compound	symmetry	measured	functional	result
Cl10H30N10ReRu2	C2/m	-	r2SCAN+rVV10 shifted to the HSE06 gap	refractive index at long wavelengths 1.78; electronic permittivity 3.16; refractive index at 589 nm 1.82; birefringence at long wavelengths 0.067; birefringence at 589 nm 0.076; onset of direct absorption at 1 per μm 2.45 eV
Br6CdRb4	R-3c	-	r2SCAN+rVV10 shifted to the HSE06 gap	refractive index at long wavelengths 1.72; electronic permittivity 2.96; refractive index at 589 nm 1.75; birefringence at long wavelengths 0.004; birefringence at 589 nm 0.003; Abbe number 31
La2(HPO3)3	Pnma	-	r2SCAN shifted to the HSE06 gap	refractive index at long wavelengths 1.69; electronic permittivity 2.86; refractive index at 589 nm 1.71; birefringence at long wavelengths 0.018; birefringence at 589 nm 0.019; Abbe number 68
AcBiCs2S4	P2/m	-	r2SCAN shifted to the HSE06 gap + SOC	refractive index at long wavelengths 2.44; electronic permittivity 5.95; refractive index at 589 nm 2.72; birefringence at long wavelengths 0.177; birefringence at 589 nm 0.300; onset of direct absorption at 1 per μm 2.45 eV
RbPu(AsO4)2	P-1	-	r2SCAN shifted to the HSE06 gap	refractive index at long wavelengths 1.81; electronic permittivity 3.29; refractive index at 589 nm 1.88; birefringence at long wavelengths 0.057; birefringence at 589 nm 0.071; Abbe number 12
BrCl3Ge2	C2/m	-	r2SCAN+rVV10 shifted to the HSE06 gap	refractive index at long wavelengths 2.10; electronic permittivity 4.43; refractive index at 589 nm 2.19; birefringence at long wavelengths 0.198; birefringence at 589 nm 0.237; Abbe number 17
KO3TeTl	P-3	-	r2SCAN shifted to the HSE06 gap	refractive index at long wavelengths 1.96; electronic permittivity 3.85; refractive index at 589 nm 2.03; birefringence at long wavelengths 0.028; birefringence at 589 nm 0.022; Abbe number 20
C16H18Br2N2NiO2S4	P-1	-	r2SCAN+rVV10 shifted to the HSE06 gap	refractive index at long wavelengths 1.84; electronic permittivity 3.37; refractive index at 589 nm 1.89; birefringence at long wavelengths 0.241; birefringence at 589 nm 0.269; Abbe number 20
NaMgF3	Cmcm	NaMgF3 (neighborite, Pnma): refractive index = 1.364 (at 589 nm, mean, nearly isotropic), size of the birefringence = 0.003 (at 589 nm)	r2SCAN shifted to the HSE06 gap	refractive index at long wavelengths 1.36; electronic permittivity 1.86; refractive index at 589 nm 1.37; birefringence at long wavelengths 0.008; birefringence at 589 nm 0.009; Abbe number 120
RbBaAs	Pnma	-	r2SCAN+rVV10 shifted to the HSE06 gap	refractive index at long wavelengths 2.55; electronic permittivity 6.53; refractive index at 589 nm 3.11; birefringence at long wavelengths 0.067; birefringence at 589 nm 0.340; onset of direct absorption at 1 per μm 2.12 eV
mercuric sulfate	Pmn21	refractive index = 1.81 (at 589 nm, middle principal value)	r2SCAN shifted to the HSE06 gap	refractive index at long wavelengths 1.84; electronic permittivity 3.39; refractive index at 589 nm 1.88; birefringence at long wavelengths 0.076; birefringence at 589 nm 0.089; Abbe number 33
Li3PuS6Sc2	C2/m	-	r2SCAN shifted to the HSE06 gap	refractive index at long wavelengths 2.41; electronic permittivity 5.79; refractive index at 589 nm 2.59; birefringence at long wavelengths 0.206; birefringence at 589 nm 0.312; onset of direct absorption at 1 per μm 2.40 eV
Co2F6Li	P42nm	-	r2SCAN+U shifted to the HSE06 gap	refractive index at long wavelengths 1.66; electronic permittivity 2.77; refractive index at 589 nm 1.66; birefringence at long wavelengths 0.011; birefringence at 589 nm 0.248; onset of direct absorption at 1 per μm 1.97 eV
Sr2Ta2O7	C2/m	-	r2SCAN shifted to the HSE06 gap	refractive index at long wavelengths 1.77; electronic permittivity 3.12; refractive index at 589 nm 1.79; birefringence at long wavelengths 0.043; birefringence at 589 nm 0.044; Abbe number 43
Ba3N2OZn	P4/mmm	-	r2SCAN shifted to the HSE06 gap	refractive index at long wavelengths 2.37; electronic permittivity 5.62; refractive index at 589 nm 2.40; birefringence at long wavelengths 0.536; birefringence at 589 nm 0.339; onset of direct absorption at 1 per μm 1.31 eV
AgC5O3NH4S	C2	-	r2SCAN+rVV10 shifted to the HSE06 gap	refractive index at long wavelengths 1.82; electronic permittivity 3.32; refractive index at 589 nm 1.86; birefringence at long wavelengths 0.228; birefringence at 589 nm 0.258; Abbe number 28